{"formula": "NbNaF5", "sg": "C2/c, #15", "xc": "r2SCAN", "onset of opposite-spin states below the top of the valence band [eV]": 4.87, "opposite-spin CBM relative to the overall CBM [eV]": 0.48}
{"formula": "Zn3PtNb12", "sg": "Pmmm, #47", "xc": "r2SCAN", "E_form [eV atom⁻¹]": -0.15}
{"formula": "CuAg2PO4", "sg": "P1, #1", "xc": "r2SCAN shifted to the HSE06 gap", "refractive index extrapolated to infinite wavelength": 2.10, "electronic contribution to the dielectric constant": 4.42, "n(589 nm)": 2.34, "static electronic birefringence": 0.157, "birefringence value (Δn) at λ = 589 nm": 0.339, "direct-transition absorption onset at α = 1 × 10⁴ cm⁻¹ [eV]": 2.22}
{"formula": "Tl2PbNi2O6", "sg": "C2/m", "xc": "r2SCAN+U", "DOS at EF [per eV per atom]": 0.27}
{"formula": "NbPCl10", "sg": "P-1, #2", "xc": "r2SCAN", "electronic band gap at the r2SCAN level without SOC [eV]": 2.55}
{"formula": "Ca2P2Se6", "sg": "P2_1/c, #14", "xc": "r2SCAN shifted to the HSE06 gap", "refractive index extrapolated to infinite wavelength": 2.50, "electronic contribution to the dielectric constant": 6.27, "n(589 nm)": 2.67, "static electronic birefringence": 0.081, "birefringence value (Δn) at λ = 589 nm": 0.093, "Abbe number Vd": 12}
{"formula": "Pt5PdMg2", "sg": "Pbam, #55", "xc": "r2SCAN", "B0 [GPa]": 193}
{"formula": "C13H16N2O4", "sg": "P-1, #2", "xc": "r2SCAN+rVV10", "cell volume per atom [Å³ per atom]": 8.9}